Simulation summary

Compound	Symmetry	Case	Functional	Remark	Si-29 contact hyperfine constant [MHz]	b(²⁹Si) (A∥ = a + 2b) [MHz]
4H-carborundum	P63mc	silicon–carbon divacancy, 4H polytype, charge -3, spin 1/2, on the hexagonal site of C and the quasi-cubic site of Si, about Cs symmetry, nucleus: Si with 4 C at 1.87 to 1.90 Å, 6.2 Å from the atom with the most spin, mean of 2 alike	DD-PBE0 on HSE06 geometries	the isotropic part lacks core polarization	-17.1	-1.22